Computed values

Q: What does DFT-r2SCAN give for ThTaN3 (Pnma)?
A: The total magnetic moment per atom is 0.0 Bohr magnetons per atom.

Q: What does DFT-r2SCAN give for the (100) surface of SrCa2SnTe4 (I4/mmm)?
A: The E_vac − E_VBM is 4.2 eV.

Task: estimate the DFT-r2SCAN result for the (110) surface of Zn3Ti2GeN6 (Cm) (remark: may be polar).
Answer: E_surf 1.8 J m-2

Task: estimate the DFT-HSE06 result for Hf3Pt2CuInGe2 (P3m1, trigonal).
Answer: theoretical electronic band gap 0.9 eV

Q: What does r2SCAN+rVV10 give for CsRbTe3 (Cmc21)?
A: The total magnetic moment per atom is 0.0 Bohr magnetons per atom.

Q: What does DFT-r2SCAN give for Cu3In(BO3)2 (R-3, rhombohedral)?
A: The atomic volume is 11 Å^3/atom.

Task: estimate the r2SCAN+rVV10 result for MnHf3Se7 (P-3, trigonal).
Answer: B_0 44 GPa

Q: What does DFT-r2SCAN give for MnGe2O6(110) (P42/mnm, tetragonal)?
A: The E_vac − E_VBM is 7.8 eV.